- hydroxylated monoclinic ZrO2(-111), with 4.5 bridging OH per nm², surface O atom (bonded to H and Zr, and to C of the adsorbate; donating an H bond to O; 0.5 Å above the adsorbate-free surface's top heavy atom) beside intact adsorbed acetone, coverage 0.75 per nm²: PBEsol ΔSCF on r2SCAN+rVV10 geometries (remark: its lab check passed, but had no case like this; a bond of the surface opens) core-level O 1s binding energy (from the vacuum level of the adsorbate-free surface, calibrated to one measured line) 537.18 eV, core-level O 1s binding-energy shift (relative to the substrate's own line) 2.35 eV
- ordered Ge0.25Si0.75 [#115], substitutional Ce on the Ge site, alloy with an ordered atomic arrangement: r²SCAN distance from the Ce atom to its nearest neighbour, Si (charge +1) 2.72 Å, displacement of the Ce atom from the lattice site (charge +1) 1.03 Å, distance from the Ce atom to its nearest neighbour, Si (charge -1) 2.80 Å, displacement of the Ce atom from the lattice site (charge -1) 1.03 Å
- amorphous SiO2 between Ru(0001) electrodes with 1.1 more O per nm², Si atom (bonded to 3 O at 1.63 to 1.66 Å and 1 Si at 2.51 Å; 1.4 Å from the defect's centre; 4.8 Å into the amorphous SiO2 from the electrode's outer plane) at an O vacancy (3.8 Å into the amorphous SiO2 from the electrode's outer plane) in a stack: r²SCAN (remark: one small model of the interface) Bader charge of Si (ground state) 2.44 e, gain of electrons on the atom with a core hole (in the bands within about 1 eV of the Fermi level) 0.02
- molybdenum disulfide, Mo PKA, 2H, 6-fold S-coordinated PKA, 150 atoms, T = 0 K, r2SCAN+rVV10 lattice constants, PKA direction [-1 0.52 0.48 0.11] at 36° to a bond, impact parameter 0.9 Å on the Mo atom 3.0 Å ahead: r2SCAN molecular dynamics greatest kinetic energy of any other atom (after a recoil of 32.6 eV) 7.8 eV, greatest kinetic energy of any other atom (after a recoil of 35.7 eV) 8.6 eV
- non-polar orthorhombic HfO2 (space group Pbcn) co-doped with 6.25 cat.% Al and 6.25 cat.% Ta, film constrained in plane to the (001) net of the polar phase, biaxially strained by 0%, own lowest-energy orientation, alloy modeled by one Hf28Al2Ta2O64 SQS: r2SCAN+rVV10 volume per cation site 36.27 Å³, mean in-plane stress (positive if tensile) 6.6 GPa
- monoclinic HfO2 [P21/c], In on Hf's site next to Mg on Hf's site, in its lowest form at each charge: r²SCAN (remark: the pair may not be bound; not checked against measurements) relaxation volume (charge -3, Fermi level at the valence band top) 8.0 Å³, relaxation volume (charge -3, Fermi level at the conduction band bottom) 5.4 Å³, slope of the formation energy with tensile biaxial strain in the (001) plane (charge -3, Fermi level at the valence band top) -135 meV/%, slope of the formation energy with tensile strain under uniaxial stress along [100] (charge -3, Fermi level at the valence band top) -154 meV/%
- gaseous Hf(GeH3)(NMe2)3, name: tris(dimethylamido)(germyl)hafnium: PBE0-D3(BJ)//ωB97X-D3(BJ) (remark: not checked against measurements) vertical ionization energy 7.71 eV, adiabatic ionization energy 7.35 eV
- In-doped GaSb (F-43m, 5.5×10²⁰ cm⁻³, 3.12% of Ga sites substituted), non-SOC calculation, ordered array of charge-neutral dopants, undoped r2SCAN+rVV10 cell parameters: LAK on r2SCAN geometries (remark: not checked against measurements) shift of the valence band edge on doping (aligned at the host's cores) 0.012 eV, spectral weight kept by the valence band edge 99 %, share of the valence band edge on In 1.0 %, shift of the conduction band edge on doping (aligned at the host's cores) 0.026 eV, spectral weight kept by the conduction band edge 98 %, share of the conduction band edge on In 0.5 %
- OOH* → O2* + H* on Pt(111): RPBE//rev-vdW-DF2 activation barrier from the adsorbed reactant 0.59 eV
- In atom dissolved interstitially in amorphous W2C, relaxation started from the biggest holes in the network, averaged over sites: r²SCAN (remark: a learned potential made the glass) Bader charge of In (at rest) 0.38 e, Bader volume of In (at rest) 15.8 Å³, magnetic moment of In (at rest) 0 μB, distance from In to its nearest atom (at rest) 2.37 Å
- hexagonal lanthanum oxide [#164], substitutional Y on the La site, spin-1/2 center with charge -1, near-Cs symmetry: r2SCAN on HSE06 geometries (remark: the defect's images may have set the spin's place) net spin on all the La atoms 0.48 electrons, net spin on all the O atoms 0.46 electrons, net spin on all the Y atoms 0.06 electrons
- ordered ZnSe0.25S0.75 [#215], substitutional Te on the S site, alloy with an ordered atomic arrangement: r2SCAN with HSE06 band edges + a polaron self-interaction correction (remark: not converged with the cell's size; may be too deep; the host's gap may be too narrow) transition level above valence band (+1/0) 0.17 eV, transition level below conduction band (+1/0) 2.86 eV
- BiSbTe3 [P2/m], Ag on Bi's site, an ordered alloy: HSE (remark: a further charge may be stable; this method missed its lab check) highest stable charge 0.00 e, lowest stable charge -2 e
- amorphous gallium-zinc oxide (1:1 Ga:Zn), O atom (bonded to 1 Ga and 3 Zn; 3.46 Å from the defect) at an O vacancy with one H 2.2 Å away (charge -1; as H on metal; the missing O was bonded to 1 Ga and 3 Zn; the metals nearest to the vacant site are Zn at 1.5 Å, Zn at 1.9 Å, Zn at 2.1 Å, Ga at 2.3 Å and Ga at 3.4 Å): r²SCAN (remark: such values missed their lab check; a learned potential made the glass; the structure isn't a minimum in HSE06; metals trap two of the electrons; the sign means little, as η is near 1) quadrupole coupling C_Q of ¹⁷O -3.69 MHz, field-gradient asymmetry η 0.93
- C2H4 on mono-F-terminated Si(100)-(2×1), both dimer atoms carrying one F each, molecular adsorption, coverage 0.85 nm⁻²: rev-vdW-DF2//r2SCAN+rVV10 (remark: not checked against measurements; at best metastable, as a reacted form is lower in r2SCAN+rVV10) adsorption energy (negative if bound) -0.18 eV
- amorphous phase of In-Ga-Zn-O with 5:1:6 cation stoichiometry, O atom (bonded to 2 In, 1 Ga and 1 Zn; 3.46 Å from the defect) at an O vacancy (charge +2; the missing O was bonded to 2 In and 1 Ga; nearest metals Ga at 1.8 Å, In at 2.4 Å, In at 2.6 Å, Zn at 3.2 Å and In at 3.5 Å): r²SCAN (remark: such values missed their lab check; a learned potential made the glass) quadrupole coupling C_Q of ¹⁷O -1.95 MHz, field-gradient asymmetry η 0.61